Within DFT-HSE06, Fe substituting for Ir in orthorhombic intermetallic IrGaAl4 (Fddd) (substitution level 1/4) is found to have a substitution energy of 3.98 eV. Within DFT-PBEsol, tetragonal intermetallic Ti3W2Zn (P4/mmm) is found to have a lowest optical phonon at the zone centre (negative if imaginary) of 86.88 cm⁻¹. The (110) surface of zinc-blende AlAs (F-43m) (6.0 Å film) was studied in PBEsol+SOC, where its electron affinity equals 5.06 eV. Measurements on AlAs (zincblende, F-43m) find an electron affinity of 3.5 eV (298 K). tetragonal silver titanium selenide (Ag4TiSe4) (I-42m) was studied in DFT-r2SCAN, where its lattice constant a equals 6.221 Å and its lattice constant c equals 11.59 Å. Within DFT-PBEsol, a (10-11) film of Ni2AuIn4 (about 7 Å thick (on the ordered crystal's own axes), with Sn for the outermost In) (remark: doubtful) is found to have a density of states within about 0.2 eV of the Fermi level of 0.572 states/eV per atom. A neutral Zn interstitial in MgZn5SeTe5 (P3m1) (36-atom cell) was studied in DFT-PBEsol, where its largest shift of a host atom equals 0.196 Å. Within PBEsol+D3(BJ), the (11-20) trigonal BaBePH surface (P3m1) (17.9 Å thick layer) is found to have an electron affinity of 2.35 eV. Within DFT-r2SCAN, Ag substituting for Hg (site 6 of 7) in monoclinic Hg7Se3Te4 (Cm) (substitution level 1/21) is found to have a substitution energy of 0.54 eV.